Computed values

cubic Na2S, ion: Na, by: vacancy by the learned potential PET-MAD (on structures that it relaxed and DFT didn't) -> migration barrier for Na by vacancies, by a learned potential 0.27 eV, migration barrier for Na by vacancies in all three directions, by a learned potential 0.27 eV
Pt(111) at −1.5% strain by VASP (RPBE) -> d-band centre -2.04 eV, lowest exchange energy with the second layer 0.00 eV, height of OH above the scaling line 0.29 eV, overpotential of oxygen reduction 0.577 V
Sr2Pd6B (Fm-3m) by PBEsol -> energy of formation -0.6 eV per atom
TmCuGa3 (I4mm) by r2SCAN -> density 8.54 g/cm³, energy above competing phases -13 meV/atom, states at Fermi level 0.18 per eV per atom